ZnO, vacancy on the Zn sublattice neighboring a Na substitutional on Zn by DFT-HSE06 (remark: the host may rearrange around Na_Zn–v_Zn(0); a level of Na_Zn may be missing) => binding energy (positive if they attract) (Fermi level at the valence band's top) 1.34 eV, binding energy (positive if they attract) (between neutral defects) 1.67 eV